Simulation summary

Compound, Space group, Case, Method, Result
ZrAuGa, P-6m2, -, DFT (r2SCAN), magnetic moment per atom 0.0 μB/atom
half-Heusler LiMgBi, F-43m, -, hybrid DFT (HSE06), magnetic moment per atom 0.0 μB/atom
LiZrRuRh, F-43m, -, r2SCAN+rVV10, "solar absorption efficiency of a flat surface 35 %; Q_LSP (−ε′/ε″) at 633 nm 1.06; reflectivity at 633 nm 71 %; T_vis (daylight, 10 nm thick film) 35 %; reflectance difference between polarizations at 633 nm 0 points; imaginary part of the interband dielectric function averaged over 800–2500 nm 52.4"
Ac₂PI, R-3m, -, DFT (LDA), volume 32 Å³ per atom
MgBeB₂O₅, P2₁/c, -, "a learned potential, on a structure that the potential relaxed and DFT didn't", "V_MLIP (MLIP-relaxed geometry, not DFT-relaxed) 9.11 Å³ per atom; ΔE_f with both energy and relaxation from an ML potential instead of DFT -2.918 eV/atom; ML-potential decomposition energy (negative if stable, structure relaxed by the potential and not by DFT) 38 meV per atom"
Cs₂SrPbF₆, R-3, -, hybrid DFT (HSE06), calculated E_gap 6.3 eV
K₂ZrO₃, Cmcm, -, DFT (r2SCAN), splitting between the top two valence bands at the VBM 0.32 eV; minimum energy separation to the next conduction band for states near the CBM 0.89 eV; minimum splitting between the top two valence bands near the VBM 0.12 eV
LuHf₂Nb₃In₂, P4/mmm, -, PBEsol with the coupling to phonons, linear specific heat coefficient 39.61 mJ/(mol K²)
Sc₂TcPt, Fm-3m, -, DFT-PBEsol, magnetic moment per atom 0.0 μB/atom
Pr₂Rh₂Cd, P4/mbm, -, r2SCAN+rVV10, volume 23 Å³ per atom
K₃BAs₂, C2/c, -, r2SCAN+rVV10, formation energy per atom -0.5 eV/atom
Tl₂Se₃, C2/c, -, DFT (r2SCAN), formation energy per atom -0.3 eV/atom
Zr2TiIn, P4/mmm, -, DFT-PBEsol, "phonon-limited resistivity along the most conductive direction at 300 K 37.23 μΩ-cm; resistivity anisotropy ρ_max/ρ_min 1.18; resistivity due to phonon scattering at 77 K, calculated with Ziman's formula 6.59 μΩ-cm; temperature coefficient of the phonon-limited resistivity at 300 K 0.36 % per K; electron mean free time in the Drude model at 300 K 9.4 fs; plasma frequency (PBEsol) 3.65 eV"
LiSn₃, F-43m, -, DFT (r2SCAN), mean linear thermal expansion coefficient at 300 K within the full quasi-harmonic approximation (r2SCAN) 13.3 ppm/°C; degree of cancellation of the positive thermal expansivity contribution by negative-γ phonon modes at T = 300 K (r2SCAN meta-GGA) 6 %; high-temperature limit of αK_T calculated with r²SCAN 1.42 MPa/K
Ba₂SnI₆, P-3, -, r2SCAN+rVV10, magnetic moment per atom 0.0 μB/atom
NaPd₂H₂, I4/mmm, -, DFT (r2SCAN), formation energy per atom -0.2 eV/atom
HfMoSb, I4/mmm, -, DFT (r2SCAN), formation energy per atom -0.4 eV/atom
rhombohedral Al₄C₃, R-3m, -, r2SCAN+rVV10, effective hole mass m_h* along the direction of largest mass 6.31 mₑ; splitting between the top two valence bands at the VBM 0.00 eV; minimum energy separation to the next conduction band for states near the CBM 1.10 eV; minimum splitting between the top two valence bands near the VBM 0.00 eV; limited DOS effective mass of electrons 0.97 mₑ
K2CaRhSi, P4/nmm, compare: mixture, PBEsol against the same mixture, PBEsol energy relative to the mixture of competing phases 52 meV per atom
BaAg₂GeS₄, I-42m, -, r2SCAN+rVV10, effective hole mass m_h* along the direction of largest mass 0.89 mₑ; splitting between the top two valence bands at the VBM 1.57 eV; minimum energy separation to the next conduction band for states near the CBM 1.89 eV; minimum splitting between the top two valence bands near the VBM 1.40 eV; averaged effective mass of the heavier carrier type (electron or hole) 0.56 mₑ; electron vs. hole anisotropy contrast 1.2
CuAs₂, Pa-3, -, DFT (r2SCAN), magnetic moment per atom 0.0 μB/atom
CaYGa2Si2, P-6m2, -, DFT (r2SCAN), magnetic moment per atom 0.0 μB/atom
YPtGe, Pnma, -, "r2SCAN, for the best-conducting or the mean polarisation", first plasmon energy E_p (best-conducting or mean polarisation) 15.94 eV
PdPtCd₂, P4/mmm, -, DFT-PBEsol, "phonon-limited resistivity along the most conductive direction at 300 K 2.18 μΩ-cm; resistivity anisotropy ρ_max/ρ_min 2.12; resistivity due to phonon scattering at 77 K, calculated with Ziman's formula 0.68 μΩ-cm; temperature coefficient of the phonon-limited resistivity at 300 K 0.35 % per K; electron mean free time in the Drude model at 300 K 31.7 fs; plasma frequency (PBEsol) 6.78 eV"